Calculated properties

In experiments on NbAl3 (I4/mmm), the formation enthalpy is -28.4 kcal/mol, or -0.308 eV/atom (298 K). Calculations on L12 niobium trialuminide with r2SCAN meta-GGA yield a formation energy from the elements of -0.32 eV atom⁻¹. Calculations on a (11-1) slab of wolframite-type gallium tantalate with r2SCAN meta-GGA yield a surface energy of 1.04 J/m². With r2SCANh, we obtain for WMg3N4 (Pmn21) a net magnetization of 0.00 μB per atom. Calculations on Mn3Ir5 (Cmmm) with the RPA on formation and cohesion (on r2SCAN's orbitals) yield a RPA cohesive energy of 5.76 eV atom⁻¹. Calculations on Mg16TeS15 (I-43m) with r2SCAN meta-GGA yield a k²_max (thickness-shear mode) of 4.5 %, a maximum effective transverse piezoelectric coefficient e31,f of 0.29 C m⁻² and a (e31,f²/ε)_max of 1.5 GPa. Calculations on interstitial Co (Co_i) in orthorhombic triiron boride with r2SCAN meta-GGA (remark: with one B atom pushed out of its site) yield a change in cell volume induced by one extra cobalt atom of 16.1 Å^3. Calculations on Y2Zn17 (R-3m) with r2SCAN meta-GGA yield a modulus of rigidity (G) of 64 GPa and a Young modulus of 157 GPa. With r2SCAN meta-GGA, we obtain for interstitial He in Ni13Pd2 (P-1) an E_b of one added He atom of -3.13 eV, a change in cell volume induced by one extra helium atom of 8.2 Å^3 and a M_tot(host cell + one He atom) − M_tot(host cell) of -0.02 μB. Calculations on In2Sc4N (Cmmm) with r2SCAN+rVV10 yield a volume per atom of 19.1 Å³/atom. Calculations on AuCa2Si3 (Fmmm) with r2SCAN meta-GGA yield a density ρ of 4.71 g cm⁻³, an E_compound − E_competing phases of -75 meV per atom, a cohesive energy of the solid of 4.29 eV atom⁻¹ and a DOS at the Fermi level of 0.12 per eV per atom. With r2SCAN meta-GGA, we obtain for a (102) slab of LaBaO (P4/nmm) a surface energy of 0.43 J/m². With derived from HSE06, and from the study of self-trapping (r2SCAN, with the carrier's self-interaction removed), with any spin-orbit correction, we obtain for La2MgSnO6 (P21/c) a calculated electron polaron level relative to the valence band maximum, with any spin-orbit correction to E_g of 3.83 eV.